Computed values

Calculations on the (101̄0) facet of hexagonal molybdenum monocarbide (P6₃/mmc) (10.0 Å thick film) with PW91 yield a vacuum work function of 4.5 eV. In the lab, MoC (phase not stated) shows a work function of 3.8 eV.

With r2SCAN, we obtain for triclinic Au-Ag compound Au₄Ag (P1̄) a mean density of states in a window of roughly ±0.4 eV centred on EF of 0.254 states/eV per atom.

Calculations on tetragonal Zr-Ir compound Zr₂Ir (I4/mcm) with PBEsol yield a unit cell dimension a of 6.463 Å, a lattice constant c of 5.657 Å, a volumetric mass density of 10.53 g/cm^3, an average nearest-neighbour interatomic distance of 2.786 Å and a shortest nearest-neighbor distance of 2.786 Å. Experimentally, it has a = 6.512, c = 5.673 Å.

With r2SCAN, we obtain for the (11-20) surface of CuPt-ordered InAlP2 (R3m) (10.0 Å film) an E_vac − E_CBM of 4.3 eV.

Calculations on Ag_Ni in MnP-type nickel monosilicide (substitution level 1/16) with PBE yield a unit cell dimension a of 5.204 Å, a cell parameter along the b axis of 3.405 Å, a lattice constant c of 5.652 Å, an average bond length at the dopant site (10 nearest neighbors) of 2.603 Å and a relative variation of the volume per atom of 2.491 %.

Calculations on cubic CsRbPtI₆ (cesium rubidium platinum iodide) (F4̄3m) with mBJ (remark: doubtful) yield a hole eff. mass (directional harmonic avg.) of 0.909 m_e.

With PBE, we obtain for the (100) facet of tetragonal ZrMoTe₈ (zirconium molybdenum telluride) (P422) (13.1 Å thick film) a vacuum work function of 4.8 eV.

With MACE-MPA-0+D3(BJ) (machine-learned potential), we obtain for a sheet of BiSb3Se2Te4 (Cm) (3 layers) an energy of cleavage of 0.4 J/m2.

With PBE, we obtain for the (100) surface of Li3PSe4 (I-42m) (6.0 Å film) a surface energy of 0.3 J/m2.

Calculations on the (010) facet of monoclinic ordered ZnS₀.₇₅Se₀.₂₅ (Cm) (9.8 Å thick film) with HSE06@PBE yield a theoretical smallest direct gap of 3.220 eV.

Calculations on monoclinic Mg-Y-Lu compound MgYLu (C2) with PBEsol yield a V/N of 27 A^3/atom.

With PET-OMAD-S (machine-learned potential), we obtain for zinc telluride a formation energy per atom of -0.4 eV per atom. As measured, it has a formation enthalpy of -117.6 kJ/mol, or -0.6094 eV/atom.

With PBEsol, we obtain for the (110) surface of Nb2WMo2 (C2/m) (8.5 Å film) an average nearest-neighbour interatomic distance of 2.614 Å, a film thickness measured between the outermost atomic centers of 7.194 Å and a shortest nearest-neighbor distance of 2.525 Å.

Calculations on the (110) facet of cubic CsKS (cesium potassium sulfide) (F4̄3m) (5.5 Å thick film) with PBEsol yield a surface energy of 0.2 J/m2.

With r2SCAN, we obtain for neutral V_C in trigonal C₂FSc₃ (P3̄m1) (24 atoms/cell) (remark: doubtful: the moment doesn't fit the electron count, so bands are partly filled on this k-mesh) a net spin magnetic moment per cell of 0.623 Bohr magnetons and a largest local magnetic moment (spin contribution) of 0.060 Bohr magnetons.

Calculations on monoclinic Ba₂Cl₃Mg₂P₃Sr₂ (Cm) with PBEsol yield an average distance from Ba to its 9 nearest neighbors of 3.388 Å and an average distance from Sr to its 9 nearest neighbors of 3.317 Å.